DFT (LDA) gives trigonal Pb2H2O2ClBr [P3m1, no. 156] a formation enthalpy of -1.4 eV/atom.